| compound | symmetry | functional | mean atomic volume [Å^3/atom] |
|---|---|---|---|
| Ga3Al2P2Sb3 | R3m | DFT-PBEsol | 25.1 |